Calculated properties

Within PBEsol on HSE06 geometries, the (C$_\text{Al}$ + V$_\text{Al}$) complex in corundum (Al$_2$O$_3$) (charge +3, spin 5/2, about C1 symmetry, nucleus: O with 4 Al at 1.86 to 2.08 Å, 2.43 Å from the atom with the most spin) is found to have an isotropic ¹⁷O hyperfine coupling a of -3.18 MHz, an axial ¹⁷O hyperfine coupling b (A∥ = a + 2b) of -5.87 MHz, a quadrupole coupling eQVzz/h of ¹⁷O of -1.37 MHz and a net spin on the atom (in its Voronoi cell) of 0.191 electrons. Co$_\text{Hf}$ in baddeleyite-type HfO$_2$ (charge -1, spin 2, about C1 symmetry, nucleus: O with 1 Co at 1.92 Å and 2 Hf at 2.04 to 2.12 Å, 1.92 Å from the atom with the most spin) was studied in DD-PBE0 on HSE06 geometries, where its isotropic ¹⁷O hyperfine coupling a equals -19.2 MHz, its axial ¹⁷O hyperfine coupling b (A∥ = a + 2b) equals -4.54 MHz, its quadrupole coupling eQVzz/h of ¹⁷O equals -2.53 MHz and its net spin on the atom (in its Voronoi cell) equals 0.192 electrons. Sn on Si's site in α-quartz SiO2 (P3221) (charge -1, spin 1/2, about C1 symmetry, nucleus: O with 1 Si at 1.57 Å and 1 Sn at 1.99 Å, 1.99 Å from the atom with the most spin) was studied in DD-PBE0 on HSE06 geometries (remark: a lower, rearranged state exists), where its isotropic ¹⁷O hyperfine coupling a equals -40.4 MHz, its axial ¹⁷O hyperfine coupling b (A∥ = a + 2b) equals -2.79 MHz, its quadrupole coupling eQVzz/h of ¹⁷O equals -5.22 MHz and its net spin on the atom (in its Voronoi cell) equals 0.019 electrons. The (V$_\text{O}$ + V$_\text{O}$) complex in hafnon (HfSiO$_4$) (charge -3, spin 1/2, about C1 symmetry, nucleus: O with 1 Si at 1.63 Å and 2 Hf at 2.11 to 2.19 Å, 2.19 Å from the atom with the most spin) was studied in r2SCAN on HSE06 geometries (remark: in a test radical the isotropic part was over 25% off the all-electron value), where its isotropic ¹⁷O hyperfine coupling a equals -9.49 MHz and its axial ¹⁷O hyperfine coupling b (A∥ = a + 2b) equals -1.97 MHz. Within DD-PBE0 on HSE06 geometries, Ge$_\text{Zr}$ in m-ZrO$_2$ (charge -1, spin 1/2, about C1 symmetry, nucleus: O with 1 Ge at 1.84 Å and 2 Zr at 2.10 to 2.17 Å, 1.84 Å from the atom with the most spin) (remark: this charge is never the stable one) is found to have an isotropic ¹⁷O hyperfine coupling a of -62.2 MHz, an axial ¹⁷O hyperfine coupling b (A∥ = a + 2b) of -13.1 MHz, a quadrupole coupling eQVzz/h of ¹⁷O of -4.63 MHz and a net spin on the atom (in its Voronoi cell) of 0.080 electrons. W$_\text{Ga}$ in monoclinic Ga$_2$O$_3$ (charge +2, spin 1/2, on the Ga site with 6 O at a mean 2.00 Å, about Cs symmetry, nucleus: O with 2 Ga at 1.89 to 2.04 Å and 1 W at 1.93 Å, 1.93 Å from the atom with the most spin, mean of 2 alike) was studied in hybrid DFT (HSE06), where its isotropic ¹⁷O hyperfine coupling a equals 3.57 MHz, its axial ¹⁷O hyperfine coupling b (A∥ = a + 2b) equals -7.24 MHz, its net spin on the atom (in its Voronoi cell) equals 0.049 electrons and its net p spin on the atom (in its PAW sphere) equals 0.010 electrons. The (F$_\text{i}$ + F$_\text{i}$) complex in indium gallium zinc oxide InGaZnO$_4$ (P2/m) (Ga and Zn ordered in rows, charge -1, spin 1/2, about Cs symmetry, nucleus: O with 1 Ga at 1.97 Å and 3 In at 2.15 to 2.24 Å, 2.48 Å from the atom with the most spin, mean of 2 alike) was studied in PBEsol on HSE06 geometries (remark: this charge is never the stable one), where its isotropic ¹⁷O hyperfine coupling a equals -5.18 MHz, its axial ¹⁷O hyperfine coupling b (A∥ = a + 2b) equals -8.66 MHz, its quadrupole coupling eQVzz/h of ¹⁷O equals -1.13 MHz and its net spin on the atom (in its Voronoi cell) equals 0.051 electrons. Within hybrid DFT (HSE06), V$_\text{Zn}$ in wurtzite ZnO (P6$_3$mc) (charge -1, spin 1/2, about Cs symmetry, nucleus: O with 3 Zn at 2.00 to 2.01 Å, with the most spin) is found to have an isotropic ¹⁷O hyperfine coupling a of -55.5 MHz, an axial ¹⁷O hyperfine coupling b (A∥ = a + 2b) of -125 MHz, a quadrupole coupling eQVzz/h of ¹⁷O of -13.0 MHz, a field-gradient asymmetry η of 0.00, a net spin on the atom (in its Voronoi cell) of 0.850 electrons and a net s spin on the atom (in its PAW sphere) of 0.013 electrons.